Computed values

Compound, Symmetry, Theory, Result
CuGaSiTe₄, I4̄, r²SCAN, ΔEf -0.24 eV atom⁻¹
VFeAs₂, Pmc2₁, PBEsol, volume 13.9 Å3/atom